At the transition-state theory on PBEsol with r²SCAN+rVV10's prefactor level, a single Pd adatom at a close-packed step of Ag(100) (remark: the same calculation in r2SCAN+rVV10 missed its lab check on barriers) shows a periphery-diffusion hopping rate per path along the foot of the step at 25 °C of 19000 s⁻¹, a periphery-diffusion hopping rate per path along the foot of the step at 100 °C of 870000 s⁻¹, a periphery-diffusion hopping rate per path along the foot of the step at 250 °C of 6.6e+07 s⁻¹ and a periphery-diffusion hopping rate per path along the foot of the step at 400 °C of 7.3e+08 s⁻¹.
According to PBEsol on r²SCAN geometries, Si diffusion by exchange with a vacancy in hexagonal vanadium nitride (P-6m2, #187) (substituting for V, as a complex with a vacant V site) (remark: not checked against measurements; a structure wasn't relaxed in its final electronic state; activation energies built on it missed their lab check) has an in-plane migration barrier, (001) plane of 2.78 eV, an upper bound on the 3D migration barrier of 3.25 eV and a highest transition-state energy among the impurity hops, referenced to the ground-state impurity–vacancy complex of 0.84 eV.
At the r2SCAN meta-GGA level, P-for-Sc substitution at the CSL interface of Al3Sc(111) and WC-type TaN(0001) (Ta-terminated) (lowest-energy site, one solute atom per 0.87 nm², 1:4 surface unit cell match, twist angle 0°, TaN strain -1.6% and -1.6%) (remark: an idealized interface, with no sites tried inside the TaN) shows a nearest Ta neighbor distance of the P solute of 2.56 angstrom, a nearest Al neighbor distance of the P solute of 2.87 angstrom, a nearest N neighbor distance of the P solute of 3.39 angstrom and a volume of the Voronoi polyhedron around the P solute of 16.3 Å³.
According to PBEsol on HSE06 geometries, the Pd_Ga defect in gallium nitride (charge +1, spin 1, about C3v symmetry, nucleus: N with 4 Ga at 1.93 to 1.95 Å, 4.92 Å from the atom with the most spin, mean of 6 alike) has an isotropic part of the nitrogen-14 hyperfine tensor of 1.67 MHz, a dipolar hyperfine coupling T of ¹⁴N (A∥ = A_iso + 2T) of 0.69 MHz, a ¹⁴N nuclear quadrupole coupling constant of 0.11 MHz and an atomic spin population (Voronoi partitioning) of 0.025 electrons.
According to binary-encounter-Bethe (BEB) theory on G0W0 levels//ωB97X-D3(BJ), gaseous Ta(NtBu)Br3 (name: tribromo(tert-butylimido)tantalum) (remark: not checked against measurements) has a peak total electron-impact ionisation cross-section of 30.8 Å² and an electron energy E_max at peak ionization cross section of 67 eV.
According to HISS + transition-state theory with r²SCAN prefactors, an O vacancy occupied by two H in amorphous In-Ga-Zn oxide with In:Ga:Zn = 3:1:2 (averaged over sites) (remark: a learned potential made the glass; not checked against measurements) has a log10(rate/s⁻¹) at T = 100 °C, metal-bound H hopping to another metal by the lowest-barrier path, charge 0 of 4.1, a log10(rate/s⁻¹) at T = 250 °C, metal-bound H hopping to another metal by the lowest-barrier path, charge 0 of 6.5 and a log10(rate/s⁻¹) at T = 400 °C, metal-bound H hopping to another metal by the lowest-barrier path, charge 0 of 7.8.
According to optB88-vdW//rev-vdW-DF2, Cu(Me-amd) adsorbed on Al/Cu-terminated θ-CuAl2(101) (Me-amd: N,N'-dimethylacetamidinate) (remark: the same calculation in rev-vdW-DF2 missed its lab check on binding energies) has a harmonic-oscillator adsorption free energy at 10 Pa, 200 °C of -3.20 eV, a harmonic-oscillator adsorption free energy at 10 Pa, 300 °C of -2.89 eV and a harmonic-oscillator adsorption free energy at 10 Pa, 400 °C of -2.59 eV.
At the HSE06 hybrid DFT level, Y_Ge-Al_Ge in alpha-quartz germania (P3_121, #152) (charge -1, spin 1/2, about C1 symmetry, nucleus: Ge with 4 O at 1.72 to 1.75 Å, 3.09 Å from the atom with the most spin) (remark: the isotropic part lacks core polarization) shows a smallest-magnitude principal value of the ⁷³Ge hyperfine tensor of 0.35 MHz, a ⁷³Ge principal hyperfine coupling constant of intermediate magnitude of 0.55 MHz and a ⁷³Ge principal hyperfine coupling constant (largest in magnitude) of 0.58 MHz.
According to DFT (PBEsol), one adsorbed Al atom at an A-type step (square microfacet) of Al(111) with an alternating Al–Ag step edge (remark: the adatom is metastable, as it's lower once it enters or rearranges the surface; the added element's arrangement is assumed) has a step-foot site energy referenced to the terrace of -0.763 eV.
At the ωB97X-D3(BJ) level, the gas-phase ligand-exchange reaction SiH2(OCH3)2 + BH3 → SiH3OCH3 + BH2OCH3 shows a 298 K reaction entropy at 1 bar of 17.2 J/(mol K) and a ΔZPE_rxn of 5.8 kJ/mol.
According to HSE06 ΔSCF on r²SCAN geometries, Ga_Al-Cl_O in alpha-aluminum oxide (R-3c, #167) (charge -1, atom: Cl with 3 Al at 2.13 to 2.23 Å, 1 Ga at 2.55 Å and 4 O at 2.69 to 2.74 Å, part of the defect) (remark: such values missed their lab check, which had only other elements) has a Cl 2p core-level binding energy shift relative to substitutional Cl on the O site in charge state +1 of -1.61 eV.
According to harmonic transition-state theory on r²SCAN+rVV10//rev-vdW-DF2, the elementary step Ir(C2H4)2(acac)* → Ir(C2H4)2* + acac* over the Ir(100) slab (acac: acetylacetonate) (remark: the same calculation in rev-vdW-DF2 missed its lab check on barriers; a bond is so stretched that an adsorbate may be little more than its pieces; it probably has a faster way to split; DFT didn't follow the whole path) has a log10 of the reverse rate constant in s⁻¹ at 300 °C, per site at unit coverages of -0.5.
According to LAK on r²SCAN geometries, an O atom (bonded to 2 In, 1 Ga and 1 Zn; to 1 In, 1 Ga and 1 Zn without the defect; 3.74 Å from the defect) at an O vacancy (charge +2; the missing O was bonded to 2 In, 1 Ga and 1 Zn; nearest metals Ga at 1.6 Å, Zn at 2.1 Å, In at 2.6 Å, In at 2.8 Å and Zn at 3.4 Å) in amorphous 2:1:2 indium-gallium-zinc oxide (remark: such values missed their lab check; a learned potential made the glass) has an oxygen-17 quadrupolar coupling C_Q of 2.79 MHz.
At the RPBE on r²SCAN geometries level, Na diffusion by exchange with a vacancy in cubic ScAl (Pm-3m, #221) (substituting for Sc, as a complex with a vacant Sc site) (remark: the same calculation in r2SCAN missed its lab check; the whole cell distorts, so it may depend on the cell's size; an upper bound) shows an activation energy of diffusion at a fixed vacancy concentration of 1.47 eV.
According to HSE06 on r²SCAN geometries, InGaZnO4 (space group R3m) doped with 1.4×10²¹ cm⁻³ Sb on 11.1% of the Ga sites (layered Ga/Zn ordering, periodically repeated neutral impurities of Cs symmetry, r2SCAN lattice of the pure host crystal, spin-orbit coupling not included) (remark: not checked against measurements; another form is close in energy, and other methods may prefer it) has a shift of the valence band maximum on doping, referenced to the host atomic cores of 0.003 eV, a VBM spectral weight of 97 % and a Sb contribution to the valence band maximum of 0.2 %.
At the r2SCAN meta-GGA level, a Ti_Si substitutional defect at the Σ5 (310)[001] symmetric tilt GB in CoSi2 (fluorite) (preferred segregation site, areal solute density 1/0.89 nm⁻²) shows a nearest Si neighbor distance of the Ti solute of 2.51 angstrom, a nearest Co neighbor distance of the Ti solute of 2.51 angstrom, a Ti solute charge from Bader analysis of 1.38 e, a local magnetic moment of the Ti solute from Hirshfeld analysis of 0.00 μ_B and a volume of the Voronoi polyhedron around the Ti solute of 14.4 Å³.
According to HSE06 hybrid DFT, F_O-B_Mg in magnesium oxide (charge +1, spin 1/2, about Cs symmetry, nucleus: F with 5 Mg at 2.00 to 2.20 Å, part of the defect, 2.75 Å from the atom with the most spin) has an atomic spin population (Voronoi partitioning) of 0.047 electrons, an atomic s spin population ρs (PAW sphere) of 0.004 electrons and a Np↑ − Np↓ in the atom's PAW sphere of 0.010 electrons.
According to r²SCAN-D4/SMD//B3LYP-D4, the aqueous cleavage of the Si-N bond of SiF3-NHSi(CH3)3 (a cluster model of SiCN) by HF2⁻ (3 further explicit waters, etchant at 1 mol/L, associative path) (remark: this method missed its lab check; the change with temperature is unreliable; ωB97M-V's Si-N barriers are far below those from measured etch rates) has a log10 of the Eyring rate constant per bond (s⁻¹) at 80 °C and 1 M etchant of 7.6.
At the r²SCAN with HSE06 band edges level, the Ag_Ta defect in orthorhombic tantalum(V) nitride (Cmcm, #63) (8f position, CN = 6 (N), average neighbour distance 2.09 Å) (remark: less sure for a partly filled d or f shell) shows a transition level (4+/2+) above Ev of 0.31 eV, a transition level (4+/2+) below Ec of 1.96 eV, a transition level (2+/2−) above Ev of 1.34 eV and a transition level (2+/2−) below Ec of 0.93 eV.
At the r2SCAN meta-GGA level, nitrogen vacancy (V_N) in the vicinity of the Al2O3/Al0.25Ga0.75N(0001) interface (0.9 Å into the Al0.25Ga0.75N from interface 2, the N face, (000-1), of Al0.25Ga0.75N against Al2O3, total charge +2, reaction: H in the N vacancy → the vacancy + H on a nearby anion) (remark: one path at one site in one model; not checked against measurements) shows a forward reaction barrier of 1.97 eV.
According to r²SCAN ΔSCF on r²SCAN+rVV10 geometries, a surface Zr atom (bonded to 6 O, and to N of the adsorbate; 1.3 Å below the adsorbate-free surface's top heavy atom) beside the adsorbed product of the step O-H* + O-Hf(NEtMe)3* → (O)2Hf(NEtMe)2* + HNEtMe (earlier: Hf(NEtMe)4 binds at O-H and loses NEtMe as HNEtMe) on hydroxylated monoclinic ZrO2(-111), with 4.5 bridging OH per nm² (coverage 0.75 per nm²) (remark: its lab check passed, but had no case like this; its calibration, in a metal, may not carry over; the product may have lower forms; less sure for a transition metal in a compound) has a Zr 3d5/2 binding energy (referenced to the vacuum level of the adsorbate-free surface, calibrated to one measured line) of 185.99 eV.
At the r²SCAN+rVV10 level, the ligand transfer F* + SnCl4 → Cl* + SnFCl3, which hands Cl to the added Al atom (originally bonded to 5 F) on α-AlF3(01-12) with one added AlF3 unit (1.92 nm² cell) shows an interatomic Cl-Al distance in the activated complex (bond made by the reaction) of 2.14 angstrom, an interatomic Sn-F distance in the activated complex (bond made by the reaction) of 1.96 angstrom, a Sn-Cl separation at the saddle point (bond broken in the reaction) of 3.00 angstrom, a F-Al separation at the saddle point (bond broken in the reaction) of 2.26 angstrom and a lower-bound estimate of the imaginary harmonic frequency at the transition state of 49 cm⁻¹.
According to HSE06 hybrid DFT, interstitial O near the interface of amorphous SiO2 on amorphous InGaZnO4 (model 2) (within amorphous InGaZnO4, 5.2 Å off interface 2, attached to 1 O in charge state q = +2, to 1 Si and 2 Zn in charge state q = -2) (remark: one site in one model; shallow levels aren't counted; the defect moves or rebonds away from this site; its depth differs with its charge) has a preferred charge state for a Fermi level at the valence band top of amorphous InGaZnO4 of 2 e and an equilibrium charge state at EF = EC in a-InGaZnO4 of -2 e.
At the transition-state theory on r²SCAN+rVV10 level, the etch step CHF3(g) → CHF2 (on 1 La and 1 O) + F (on 3 La), with the surface's La-O formed (CHF3 breaking its C-F bond) on bare (0001) surface of hexagonal La2O3 (in-plane cell area of 1.20 nm²) (remark: not checked against measurements; a lower path may exist) shows a log10 of the rate of passage through the TS in s⁻¹ per free site from the gas-phase reactant at 1 Torr and 25 °C of -27.9, a log10 of the rate of passage through the TS in s⁻¹ per free site from the gas-phase reactant at 1 Torr and 250 °C of -15.2, a log10 of the rate of passage through the TS in s⁻¹ per free site from the gas-phase reactant at 1 Torr and 600 °C of -8.2, a log₁₀ of the surface reaction rate constant k (s⁻¹) from the adsorbed state at 25 °C of -22.2, a log₁₀ of the surface reaction rate constant k (s⁻¹) from the adsorbed state at 250 °C of -7.2 and a log₁₀ of the surface reaction rate constant k (s⁻¹) from the adsorbed state at 600 °C of 0.9.